Na4LiI5 in R-3m, +1% biaxial strain in the (11-20) plane by GGA-PBEsol => mean atomic volume 31.8 A^3/atom
CO in Fm-3m, No. 225 by DFT-LDA => mean atomic volume 7.3 A^3/atom
Sc3Ga2Al2N7 (scandium gallium aluminum nitride) in R3m, No. 160 by r2SCAN+D3(BJ)-ATM => mean atomic volume 9.8 A^3/atom
Sn4Si7C in P3m1 by GGA-PBEsol => mean atomic volume 22.9 A^3/atom
intermetallic Sr2HgSn in Pm-3m, No. 221 by PET-OMAD-S (machine-learned potential) => mean atomic volume 31.0 A^3/atom
Pb7S5Se2 in C2/m, No. 12, +1.5% isotropic strain within the (001) plane by HSE => mean atomic volume 27.8 A^3/atom
GaSb2Se in C2/m, No. 12, input structure in space group P-1 by r²SCAN (remark: doubtful: it relaxed to a cell whose proportions differ from the given one's by over 8%) => mean atomic volume 32.7 A^3/atom
LuGaF6 (lutetium gallium fluoride) in R-3, No. 148 by r²SCAN => mean atomic volume 14.2 A^3/atom